Computed values

amorphous In-Zn oxide (In:Zn = 1:5), H atom (neighbours Zn at 1.66 Å (which has 3 O), In at 1.89 Å (4 O); nearest O at 2.61 and 2.66 Å) at an O vacancy with one H 2.6 Å away (charge +1; as H on metal; the missing O was bonded to 1 In and 3 Zn; the metals nearest to the vacant site are Zn at 2.4 Å, Zn at 2.6 Å, Zn at 2.7 Å, In at 2.9 Å and Zn at 3.1 Å) by HSE06 on r2SCAN geometries (remark: such values missed their lab check, which had only other elements; a learned potential made the glass; includes a lasting rearrangement of the glass) -> nuclear quadrupole coupling constant C_Q of ²H 0.067 MHz, quadrupolar asymmetry parameter ηQ 0.37
cubic InAs (F-43m), uniaxial tension along [111] superimposed on a constant hydrostatic pressure of 4 GPa, other stress components relaxed, stress and strain relative to the hydrostatic state by PBEsol -> tensile stress (true) at 15% extension 12.9 GPa, tensile stress (true) at 17.5% extension 14.1 GPa, tensile stress (true) at 20% extension 14.8 GPa, tensile stress (true) at 22.5% extension 15.1 GPa, tensile stress (true) at 25% extension 15.0 GPa, tensile stress (true) at 27.5% extension 14.8 GPa
SiO2 on Si0.75Ge0.25(110) strained to Si, Si dangling bond (backed by three Si, a centre of the Pb family) near the interface, 0.9 Å into the Si0.75Ge0.25 from interface 1, total charge 0, reaction: Si-H + H′2 → Si-H′ + HH′ by HSE06 + transition-state theory with a kT/h prefactor (remark: one path at one site in one model; this method missed its lab check) -> order of magnitude, log10(k/s⁻¹), of the forward rate with zero-point vibrational energy correction at 125 °C -20.3, order of magnitude, log10(k/s⁻¹), of the forward rate with zero-point vibrational energy correction at 400 °C -6.5, log10(k_rev/s⁻¹) with zero-point energy correction at 125 °C -20.0, log10(k_rev/s⁻¹) with zero-point energy correction at 400 °C -6.3
otherwise H-covered Si(001)-2×1 with unrebonded SB steps, reaction GeCl4(g) → GeCl3* + Cl* (dissociative adsorption) at two neighbouring atoms of a step's edge (bare Si and bare Si), 4.73 nm² cell by rev-vdW-DF2//r2SCAN+rVV10 (remark: not checked against measurements) -> reactant adsorption energy (negative if bound) -0.42 eV, product energy referenced to the separated reactants -2.95 eV
the reaction Zr(N(CH3)2)3(Cp)* → Zr(N(CH3)2)2(Cp)* + N(CH3)2* on Si-terminated ZrSi2(021) (axes c < a < b) by harmonic transition-state theory on RPBE//rev-vdW-DF2 -> base-10 logarithm of the per-site reverse rate constant in s⁻¹ at 300 °C and unit coverages 2.3, log10 of the reactive sticking probability at 300 °C -17.7
amorphous multicomponent oxide with In, Ga and Zn cations in a mole ratio of 2:1:3, In atom (bonded to 6 O; 2.50 Å from the defect) at interstitial H (charge -1; as a hydroxyl; nearest metals In at 2.5 Å, In at 2.5 Å, Zn at 2.9 Å, In at 2.9 Å and Zn at 3.0 Å) by r²SCAN (remark: not checked against measurements; a learned potential made the glass; metals trap two of the electrons, and in HSE06 such forms are almost never as stable as charge +1; includes a lasting rearrangement of the glass; without the cell's charged background, about 0.2 eV higher per unit of positive charge; with the core hole its sign may differ) -> ΔEB(In 1s, initial state) with respect to the pristine-film In average -0.12 eV, defect-induced initial-state shift in the In 1s binding energy of the same atom -0.05 eV
the reactant complex of the gas-phase protolysis Al(CH3CH(CH3)O)(CH3)2 + CH3SH → Al(CH3CH(CH3)O)(CH3S)(CH3) + CH4, singlet by ωB97X-D3(BJ) -> ΔS(298 K, 1 bar) relative to separated reactants -176.5 J/(mol K), overall charge on the first reactant's atoms by Hirshfeld (stockholder) partitioning -0.28 e
otherwise H-covered GaN(0001)-2×2 with N adatoms, reaction OH* + H* → H2O(g) (recombinative desorption) at an adatom and the nearest rest atom (N-H and Ga-OH), 1.05 nm² cell by rev-vdW-DF2//r2SCAN+rVV10 (remark: r2SCAN+rVV10 missed its lab check on barriers; other bonds change too; the saddle may be that of another motion) -> energy barrier of the reverse surface reaction, from adsorbed products 2.44 eV, ΔE‡_overall, largest rise from any state to a subsequent one, desorption step included 3.28 eV
amorphous gallium zinc oxide with an atomic Ga:Zn ratio of 1:2, O atom (bonded to 1 Ga and 3 Zn; 3.42 Å from the defect) at an O vacancy (charge +2; the missing O was bonded to 4 Zn; nearest metals Zn at 2.4 Å, Zn at 2.5 Å, Zn at 2.7 Å, Zn at 2.8 Å and Zn at 3.2 Å) by r²SCAN (remark: not checked against measurements; a learned potential made the glass; without the cell's charged background, about 0.2 eV higher per unit of positive charge; with the core hole its sign may differ) -> ΔEB(O 1s, initial state) with respect to the pristine-film O average 0.32 eV, defect-induced initial-state shift in the O 1s binding energy of the same atom 0.13 eV
amorphous indium zinc oxide with an atomic In:Zn ratio of 1:2, In atom (bonded to 6 O at 2.00 to 2.48 Å), quenched, defect-free, sample ID 6 by LAK on r2SCAN geometries (remark: such values missed their lab check, which had only other elements; a learned potential made the glass) -> C_Q (e²qQ/h) of ¹¹⁵In -338 MHz
bare tetragonal SrTiO3(001), TiO2-ended, ordered monolayer of the alcohol C4H10O (R-OH → RO* + H*, R = butyl, H* on a surface anion), coverage 3.3 molecules nm⁻², 1 per surface cell by r2SCAN+rVV10 on rev-vdW-DF2 geometries (remark: this kind of calculation missed its lab check; such changes were mostly too negative) -> ΔΦ (vacuum level shift, no band bending) -0.60 eV
unpassivated TiC(100) surface, etch step SF6(g) → 2 F (each on 1 Ti) + SF4 (on 1 Ti), where the SF4 is held only through its F, with no bond from its S to the surface (SF6 breaking its S-F bond), lateral cell area of 1.21 nm² by rev-vdW-DF2//r2SCAN+rVV10 (remark: not checked against measurements; a lower path may exist) -> activation energy from the adsorbed state 0.06 eV, transition-state energy vs. reactants at infinite separation -0.16 eV, barrier height for the reverse reaction 2.87 eV, overall activation barrier (maximum energy increase from any state to a subsequent one) 0.06 eV
amorphous Ti45B30N25 (a-Ti45B30N25), formed by rapid cooling of the melt by PBEsol (remark: some light atoms bonded to each other; a learned potential made the glass) -> DOS at EF 0.44 states/(eV atom)
short-circuited TaN(111)/Al0.86B0.14N(0001)/TaN(111) capacitor with a wurtzite film and Ta-terminated electrodes, 8 cation planes, ordered alloy, rarer cation in zigzag chains, TaN (rock salt) strained to fit, one domain, plane index increasing along P from the interface it points away from by r2SCAN+rVV10 (remark: not checked against measurements; an interface reacted) -> average cation Bader charge in cation layer 1 2.35 e, average cation Bader charge in cation layer 2 2.36 e, average cation Bader charge in cation layer 3 2.36 e, average cation Bader charge in cation layer 4 2.36 e, average cation Bader charge in cation layer 5 2.36 e, average cation Bader charge in cation layer 6 2.36 e
tetragonal W2N (I4_1/amd), suspended (100)-oriented film, 0.64 nm in thickness,, conduction along [010] at 300 K, 3 atomic planes thick by PBEsol + non-self-consistent spin-orbit coupling on rescaled r2SCAN geometries (remark: not checked against measurements) -> width-normalised Sharvin conductance GSh/W 5.46 G₀/nm, Sharvin conductance per unit cross section GSh/A 0.659 ×10¹⁵ S/m², ballistic conductance per unit area relative to bulk 0.741, relative conductivity σ/σ_bulk (constant-τ approximation, same τ for both) 0.539
monoclinic HfO2 (P21/c), Ba on Hf's site next to a vacancy of O, charge -1, spin 1/2, on the O site with 3 Hf at a mean 2.08 Å, about C1 symmetry, nucleus: O with 4 Hf at 2.07 to 2.25 Å, 5.52 Å from the atom with the most spin by HSE06 -> smallest-magnitude principal value of the ¹⁷O hyperfine tensor -6.91 MHz, intermediate-magnitude principal value of the ¹⁷O hyperfine tensor -7.01 MHz, oxygen-17 hyperfine interaction tensor eigenvalue farthest from zero -11.0 MHz, core contribution to the ¹⁷O Fermi contact term 0.83 MHz
cubic C (Fd-3m), C on an interstitial site at the 90° Lomer dislocation, Burgers vector 1/2⟨110⟩, line along ⟨110⟩, glide plane (001), core structure: 5/7 ring, one defect per 10.1 Å of line by dielectric-dependent r2SCAN hybrid on r2SCAN geometries (remark: the same calculation in r2SCAN missed its lab check in Si; the crystal between the cell's cores is strongly sheared) -> dislocation binding energy of the defect with charge 0, positive if attractive 6.31 eV
reaction AlH3(N(CH3)3)* → AlH3* + N(CH3)3* on Mo(110) precovered with 2.3 (Cp) per nm², simulation cell of 1.75 nm² in the surface plane by rev-vdW-DF2 (remark: this method missed its lab check on clean surfaces' barriers) -> transition-state energy referenced to the vapour-phase reactant -2.29 eV
bixbyite In2O3, S_O center, charge +2, C1 symmetry, local vibrational mode: the only one, mainly a stretch of O-S by r²SCAN -> fraction of the mode's kinetic energy on one O atom 1.68 Å from the defect S atom 0.67, KE(defect S)/KE(mode) 0.29, angle between ⟨110⟩ and the displacement of the defect S atom 2 °
AlN, Au_Al center, charge -2, atom: N with 3 Al at 1.81 Å and 1 Au at 2.29 Å, 2.3 Å from the defect by r²SCAN -> net Bader charge on N in the ground state -2.18 e, change in N Bader charge relative to the perfect crystal 0.22 e
cubic AuAl2 (Fm-3m), Pd_Al center by optB86b-vdW on r2SCAN geometries (remark: not checked against measurements) -> solution energy of Pd relative to bulk Pd and bulk Al 0.44 eV
clean (110) surface of GaAs, reaction SiH4(g) → SiH3* + H* (dissociative adsorption; SiH3 goes to the As atom and H to the Ga atom) at two top atoms that face each other across a trough (bare Ga and bare As), 1.35 nm² slab cell by transition-state theory on ωB97M-V//r2SCAN+rVV10 (remark: r2SCAN+rVV10 missed its lab check on barriers) -> log10 of the reaction rate per free site in s⁻¹ from the gas at 1 Torr and 400 °C -0.5, log10 of the reaction rate per free site in s⁻¹ from the gas at 1 Torr and 550 °C 0.0, log10 of the reaction rate per free site in s⁻¹ from the gas at 1 Torr and 700 °C 0.3, log10(k/s⁻¹) from the adsorbed state at 400 °C 6.2, log10(k/s⁻¹) from the adsorbed state at 550 °C 7.1, log10(k/s⁻¹) from the adsorbed state at 700 °C 7.7
low-density non-crystalline InGaZnO4 (mass density 4.75 g/cm³), Ga atom (neighbours O at 1.86, 1.89 and 1.90 Å; H at 1.57 Å; nearest metal In at 3.00 Å; 1.57 Å from the defect) at an O vacancy holding one H (charge -1; as H on metal; the missing O was bonded to 2 In, 1 Ga and 1 Zn; nearest metals In at 1.7 Å, Ga at 2.0 Å, In at 2.4 Å, Zn at 2.7 Å and Zn at 3.4 Å) by r2SCAN ΔSCF (remark: not checked against measurements; a learned potential made the glass; it may ionize in a larger cell; metals trap two of the electrons, and in HSE06 such forms are almost never as stable as charge +1; without the cell's charged background, about 0.2 eV higher per unit of positive charge) -> Ga 2p BE shift vs. mean Ga BE of the defect-free film 0.10 eV
amorphous multicomponent oxide with In, Ga and Zn cations in a mole ratio of 3:1:1, O atom (bonded to 3 In; 3.61 Å from the defect) at an O vacancy holding two H (charge +2; as one H on metal and a hydroxyl; the missing O was bonded to 3 In and 1 Zn; nearest metals In at 2.1 Å, In at 2.2 Å, Zn at 2.7 Å, In at 2.7 Å and Zn at 2.9 Å) by r²SCAN (remark: not checked against measurements; a learned potential made the glass; without the cell's charged background, about 0.2 eV higher per unit of positive charge; with the core hole its sign may differ) -> ΔEB(O 1s, initial state) with respect to the pristine-film O average 0.06 eV, defect-induced initial-state shift in the O 1s binding energy of the same atom 0.39 eV
cubic Mo3Al (Pm-3n), Ag diffusing by the vacancy mechanism, substitutional on the Mo site, paired with a Mo vacancy, chemical potentials limited by the elemental phases or spontaneous vacancy formation, competing compounds neglected by optB86b-vdW on r2SCAN geometries (remark: the same calculation in r2SCAN missed its lab check; an upper bound; diffusion in real samples may be far faster) -> diffusion activation energy at the equilibrium vacancy concentration under Mo-rich conditions 5.42 eV, diffusion activation energy at the equilibrium vacancy concentration under Al-rich conditions 5.12 eV
H2 adsorbate on the CoSi(100) slab with mixed Co–Si termination and a pre-existing H adlayer of 17.9 atoms/nm², simulation cell of 1.17 nm² in the surface plane by rev-vdW-DF2 -> length of the H–H bond in the adsorbed state 0.75 Å
InP(100)-(2×2) with P–P dimers on top, one H per dimer, etch step *PH + HCl(g) → Cl (on 2 In) + *PH-H (HCl splitting its H-Cl bond), lateral cell area of 1.39 nm² by ωB97M-V//r2SCAN+rVV10 (remark: not checked against measurements) -> reactant adsorption energy before reaction (negative means binding) -0.36 eV, energy of reaction, separated reactants to product -1.08 eV
adsorbate-free Rh(111), surface Rh atom (bonded to 9 Rh, and to N and Al of the adsorbate; 0.2 Å above the adsorbate-free surface's top heavy atom; one of 3 alike) beside intact adsorbed Al(NMe2)3, surface coverage 1.01 nm⁻² by r2SCAN+rVV10 -> smallest bond length d(Rh–Rh) 2.63 Å, maximum bond distance r_max(Rh–Rh) 2.85 Å, Rh–N(ads) bond length 2.23 Å, Rh–Al(ads) bond length 2.50 Å
HfZrO4 (Pc), Mn on Hf's site, polar orthorhombic phase, Hf and Zr in alternate (001) planes, charge -1, spin 2, about C1 symmetry, nucleus: O with 1 Mn at 1.97 Å, 1 Hf at 2.07 Å and 1 Zr at 2.20 Å, 1.97 Å from the atom with the most spin by r2SCAN on HSE06 geometries -> N↑ − N↓ in the atom's Voronoi cell -0.004 electrons
single Os adatom on clean NiSi(010) (Pnma setting with b as the shortest axis) by r2SCAN+rVV10 (remark: this method missed its lab check on barriers; probably depends on the cell's size; the thin slab distorts; the surface is metastable, as it has a lower form) -> hopping diffusion barrier along the second easiest direction 2.464 eV
amorphous multicomponent oxide with In, Ga and Zn cations in a mole ratio of 1:1:4, O atom (bonded to 4 Zn at 1.95 to 2.02 Å), quenched, defect-free, sample ID 5 by r2SCAN with semicore states (remark: such values missed their lab check; a learned potential made the glass; the sign means little, as η is near 1) -> electric quadrupole coupling constant C_Q of the O-17 nucleus 1.71 MHz
MgO, N_O-Ga_Mg, charge -1, spin 1/2, about C4v symmetry, nucleus: Mg with 6 O at 1.97 to 2.12 Å, 4.46 Å from the atom with the most spin by HSE06 (remark: this charge is never the stable one; the isotropic part lacks core polarization) -> smallest-magnitude principal value of the ²⁵Mg hyperfine tensor -9.20 MHz, ²⁵Mg principal hyperfine coupling constant of intermediate magnitude -9.20 MHz, magnesium-25 hyperfine interaction along the principal axis of strongest coupling -10.5 MHz